First-principles data

Cu2InAlS2Se2 [P1, triclinic] by PBEsol → hole effective mass (harmonic mean over directions) 0.386 m0, isotropic shear modulus μ (Hill approximation) 28.00 GPa, E_Hill 74.69 GPa, ν_H 0.334, aggregate compressional wave velocity V_P 4.799 km s⁻¹
PbZn3S2Se2 [Cmm2, orthorhombic] by r²SCAN → hole effective mass (harmonic mean over directions) 0.773 m0